Ti (P6_3/mmc, no. 194), interstitial Zn atom (Zn_i)
functional: r²SCAN
remark: not checked against measurements; it pushes an atom of Ti off its site
heat of solution of Zn from bulk zinc: 1.91 eV

Ni3Si (Pm-3m, no. 221), interstitial P atom (P_i), most stable site, P taken from PH3 with release of H2
functional: r2SCAN+rVV10 on rescaled r2SCAN geometries
remark: not checked against measurements; the small cell strains the interstitial, raising its energy
solution energy without ZPE correction: 2.89 eV
solution energy including r2SCAN zero-point energy: 2.73 eV

one excess Pt atom in hydrogenated a-SiN at 20 at.% H, charge -1, Fermi level at mid-gap, mean over cells' lowest sites
functional: PBEsol on r2SCAN geometries
remark: not checked against measurements; the glass is a bond-switching model; the glass settled further in some cells; charge or spin leaves the guest in some cells
heat of solution relative to bulk Pt: 1.30 eV
E_sol vs. isolated Pt atom: -5.12 eV

Ti5Si3 (P6_3/mcm, no. 193), interstitial Cd atom (Cd_i)
functional: PBEsol on r2SCAN geometries
remark: not checked against measurements; it pushes an atom of Si off its site
heat of solution of Cd from bulk cadmium: 2.27 eV

IrAl (Pm-3m, no. 221), Sb-on-Al substitution (Sb_Al)
functional: optB86b-vdW on r2SCAN geometries
remark: not checked against measurements; may not be converged with the cell's size
dissolution energy of Sb with elemental bulk Sb and Al as reference states: 4.60 eV

Ga interstitial in a-Y2O3, charge +1, Fermi level at mid-gap, mean over cells' lowest sites
functional: r²SCAN
remark: not checked against measurements; a learned potential made the glass; the glass settled further in some cells
heat of solution relative to bulk Ga: 0.13 eV
E_sol vs. isolated Ga atom: -2.71 eV

TiN (Fm-3m, no. 225), interstitial Sb atom (Sb_i)
functional: PBEsol on r2SCAN geometries
remark: not checked against measurements; it pushes an atom of N off its site
heat of solution of Sb from bulk antimony: 14.23 eV

PtAl2 (Fm-3m, no. 225), Pd-on-Pt substitution (Pd_Pt), rich limits set by the pure elements or spontaneous vacancies, ignoring other compounds
functional: r²SCAN
remark: not checked against measurements
heat of solution of bulk palladium at the Pt-rich limit: 1.00 eV
heat of solution of bulk palladium at the Al-rich limit: -1.90 eV